DFT results

According to B2GP-PLYP-D3(BJ)//ωB97X-D3(BJ), gaseous NiOF (name: fluorooxonickel) (remark: not checked against measurements; the double hybrid and the other functionals disagree) has a vertical ionization potential of 12.71 eV.
At the HSE06 on r²SCAN geometries level, Sb interstitial in hydrogenated amorphous silicon carbonitride (a-SiCN:H, 39 at.% H) (charge q = -1, EF − E_VBM = Eg/2, mean of the per-cell minimum-energy sites) (remark: not checked against measurements; the glass is a bond-switching model) shows an incorporation energy relative to an isolated Sb atom of -0.66 eV.
According to HSE06-D3(BJ)//r²SCAN+rVV10, the etch step (*Si)SiI3 + H2O(g) → *SiH + SiI3(OH)(g) (H2O breaking the last Si-Si back bond) on Si(111) surface with each topmost Si atom bonded to one H atom (in-plane cell area of 1.15 nm²) (remark: not checked against measurements) has an energy of adsorption before reaction (negative = favourable) of -0.21 eV, a ΣE(isolated products) − ΣE(isolated reactants) of 0.03 eV, a reaction energy from separated reactants to adsorbed products of -0.56 eV and a desorption energy of the gas-phase product of 0.59 eV.
According to optB88-vdW on rev-vdW-DF2 geometries, an ordered monolayer of the phosphonic acid C10H6F17O3P (R-PO(OH)2 → RPO3* + H2, R = 1H,1H,2H,2H-perfluorodecyl) on clean Ru(0001) (1-molecule cell, 2.27 molecules/nm²) (remark: not checked against measurements; noisy by about 0.05 eV) has a work function of the bare surface of 5.32 eV.